| crystal | method | remark | result |
|---|---|---|---|
| Ir/Re(0001) (single adatom, B step, triangular microfacet) | transition-state theory on RPBE with r²SCAN+rVV10's prefactor | the same calculation in r2SCAN+rVV10 missed its lab check on barriers; the prefactor is assumed, and may be tenfold off | single-path rate of adatom descent at the step via atomic exchange at 25 °C 770 s⁻¹; single-path rate of adatom descent at the step via atomic exchange at 100 °C 63000 s⁻¹; single-path rate of adatom descent at the step via atomic exchange at 250 °C 9.8e+06 s⁻¹; single-path rate of adatom descent at the step via atomic exchange at 400 °C 1.6e+08 s⁻¹ |
| isolated Ir adatom at the A step of stepped Ni(111) (square microfacet) | transition-state theory on r²SCAN+rVV10 with RPBE's prefactor | this method missed its lab check on barriers; the prefactor is assumed, and may be tenfold off; only a scale, as the barrier is under 3 kT | single-path rate of adatom descent at the step via atomic exchange at 25 °C 1.3e+12 s⁻¹; single-path rate of adatom descent at the step via atomic exchange at 100 °C 1.4e+12 s⁻¹; single-path rate of adatom descent at the step via atomic exchange at 250 °C 1.5e+12 s⁻¹; single-path rate of adatom descent at the step via atomic exchange at 400 °C 1.6e+12 s⁻¹ |
| isolated Ir adatom at the A step of stepped Ti(0001) (square microfacet) | transition-state theory on PBEsol | the same calculation in r2SCAN+rVV10 missed its lab check on barriers; the adatom is metastable, as it's lower once it enters or rearranges the surface; the program warned about an electronic state; the prefactor is assumed, and may be tenfold off | single-path rate of adatom descent at the step via atomic exchange at 25 °C 1.2e+06 s⁻¹; single-path rate of adatom descent at the step via atomic exchange at 100 °C 2.2e+07 s⁻¹; single-path rate of adatom descent at the step via atomic exchange at 250 °C 5.8e+08 s⁻¹; single-path rate of adatom descent at the step via atomic exchange at 400 °C 3.6e+09 s⁻¹ |
| isolated Mn adatom at the A step of stepped Cu(111) (square microfacet) | transition-state theory on RPBE with r²SCAN+rVV10's prefactor | the same calculation in r2SCAN+rVV10 missed its lab check on barriers; the prefactor is assumed, and may be tenfold off | single-path rate of adatom descent at the step via atomic exchange at 25 °C 9.4e+06 s⁻¹; single-path rate of adatom descent at the step via atomic exchange at 100 °C 1.1e+08 s⁻¹; single-path rate of adatom descent at the step via atomic exchange at 250 °C 1.7e+09 s⁻¹; single-path rate of adatom descent at the step via atomic exchange at 400 °C 7.7e+09 s⁻¹ |
| isolated Sb adatom at the A step of stepped Zn(0001) (square microfacet) | transition-state theory on RPBE with r²SCAN+rVV10's prefactor | the same calculation in r2SCAN+rVV10 missed its lab check on barriers; only a scale, as the barrier is under 3 kT | single-path rate of adatom descent at the step via atomic exchange at 100 °C 1.6e+11 s⁻¹; single-path rate of adatom descent at the step via atomic exchange at 250 °C 3.4e+11 s⁻¹; single-path rate of adatom descent at the step via atomic exchange at 400 °C 5.2e+11 s⁻¹ |
| single Ta adatom at a close-packed step of fcc Co(100) | transition-state theory on r²SCAN+rVV10 with RPBE's prefactor | this method missed its lab check on barriers; the adatom is metastable, as it's lower once it enters or rearranges the surface; the prefactor is assumed, and may be tenfold off | single-path rate of adatom descent at the step via atomic exchange at 25 °C 5800 s⁻¹; single-path rate of adatom descent at the step via atomic exchange at 100 °C 290000 s⁻¹; single-path rate of adatom descent at the step via atomic exchange at 250 °C 2.5e+07 s⁻¹; single-path rate of adatom descent at the step via atomic exchange at 400 °C 2.9e+08 s⁻¹ |
| lone iridium adatom at a B step on Ir(111) whose edge has tin in every second site | transition-state theory on r²SCAN+rVV10 | this method missed its lab check on barriers; the search for paths was incomplete; the adatom is metastable, as it's lower once it enters or rearranges the surface; a saddle lies slightly off the traced path; the added element's arrangement is assumed; the prefactor is assumed, and may be tenfold off | single-path rate of adatom descent at the step via atomic exchange at 25 °C 2.4e+06 s⁻¹; single-path rate of adatom descent at the step via atomic exchange at 100 °C 3.7e+07 s⁻¹; single-path rate of adatom descent at the step via atomic exchange at 250 °C 8.7e+08 s⁻¹; single-path rate of adatom descent at the step via atomic exchange at 400 °C 5e+09 s⁻¹ |
| Cr/Au(111) (single adatom, B step, triangular microfacet) | transition-state theory on PBEsol with r²SCAN+rVV10's prefactor | the same calculation in r2SCAN+rVV10 missed its lab check on barriers; the prefactor is assumed, and may be tenfold off; only a scale, as the barrier is under 3 kT | single-path rate of adatom descent at the step via atomic exchange at 400 °C 1.8e+11 s⁻¹ |
| Ir/Zr(0001) (single adatom, B step, triangular microfacet) | transition-state theory on r²SCAN+rVV10 with PBEsol's prefactor | this method missed its lab check on barriers; the slab's magnetism may be an artefact; the prefactor is assumed, and may be tenfold off | single-path rate of adatom descent at the step via atomic exchange at 25 °C 1.5e+07 s⁻¹; single-path rate of adatom descent at the step via atomic exchange at 100 °C 1.7e+08 s⁻¹; single-path rate of adatom descent at the step via atomic exchange at 250 °C 2.8e+09 s⁻¹; single-path rate of adatom descent at the step via atomic exchange at 400 °C 1.3e+10 s⁻¹ |
| lone aluminum adatom at a B step on Al(111) whose edge has silver in every second site | transition-state theory on r²SCAN+rVV10 | this method missed its lab check on barriers; the adatom is metastable, as it's lower once it enters or rearranges the surface; the added element's arrangement is assumed; the prefactor is assumed, and may be tenfold off | single-path rate of adatom descent at the step via atomic exchange at 25 °C 1.4e+10 s⁻¹; single-path rate of adatom descent at the step via atomic exchange at 100 °C 3.8e+10 s⁻¹ |
| one adsorbed Mg atom at an A-type step (square, {100}-like step face) on Mg(0001) | transition-state theory on r²SCAN+rVV10 | this method missed its lab check on barriers; the prefactor is assumed, and may be tenfold off; only a scale, as the barrier is under 3 kT | single-path rate of adatom descent at the step via atomic exchange at 25 °C 1e+12 s⁻¹; single-path rate of adatom descent at the step via atomic exchange at 100 °C 1e+12 s⁻¹; single-path rate of adatom descent at the step via atomic exchange at 250 °C 1.1e+12 s⁻¹; single-path rate of adatom descent at the step via atomic exchange at 400 °C 1.1e+12 s⁻¹ |
| Zn/Ag(111) (single adatom, B step, triangular microfacet) | transition-state theory on PBEsol with r²SCAN+rVV10's prefactor | the same calculation in r2SCAN+rVV10 missed its lab check on barriers; the prefactor is assumed, and may be tenfold off | single-path rate of adatom descent at the step via atomic exchange at 25 °C 8.2e+09 s⁻¹; single-path rate of adatom descent at the step via atomic exchange at 100 °C 2.4e+10 s⁻¹; single-path rate of adatom descent at the step via atomic exchange at 250 °C 7.9e+10 s⁻¹ |
| Sn/Pt(111) (single adatom, B step, triangular microfacet) | transition-state theory on RPBE with PBEsol's prefactor | the same calculation in r2SCAN+rVV10 missed its lab check on barriers; the program warned about an electronic state; the prefactor is assumed, and may be tenfold off | single-path rate of adatom descent at the step via atomic exchange at 25 °C 2.1 s⁻¹; single-path rate of adatom descent at the step via atomic exchange at 100 °C 530 s⁻¹; single-path rate of adatom descent at the step via atomic exchange at 250 °C 290000 s⁻¹; single-path rate of adatom descent at the step via atomic exchange at 400 °C 9.4e+06 s⁻¹ |
| Co/Pd(111) (single adatom, B step, triangular microfacet) | transition-state theory on RPBE with PBEsol's prefactor | the same calculation in r2SCAN+rVV10 missed its lab check on barriers; the adatom is metastable, as it's lower once it enters or rearranges the surface; the slab's magnetism may be an artefact; the prefactor is assumed, and may be tenfold off; only a scale, as the barrier is under 3 kT | single-path rate of adatom descent at the step via atomic exchange at 250 °C 3.2e+11 s⁻¹; single-path rate of adatom descent at the step via atomic exchange at 400 °C 5.2e+11 s⁻¹ |
| single Zr atom adsorbed at a close-packed step of Rh(100) | transition-state theory on r²SCAN+rVV10 with PBEsol's prefactor | this method missed its lab check on barriers; the program warned about an electronic state; the slab's magnetism may be an artefact; the prefactor is assumed, and may be tenfold off | single-path rate of adatom descent at the step via atomic exchange at 25 °C 0.0028 s⁻¹; single-path rate of adatom descent at the step via atomic exchange at 100 °C 2.7 s⁻¹; single-path rate of adatom descent at the step via atomic exchange at 250 °C 6900 s⁻¹; single-path rate of adatom descent at the step via atomic exchange at 400 °C 540000 s⁻¹ |